{"formula": "monoclinic Cs2SnCl4Br2", "sg": "C2/m", "xc": "DD-RSH-CAM+SOC", "calculated minimum direct band gap [eV]": 5.056}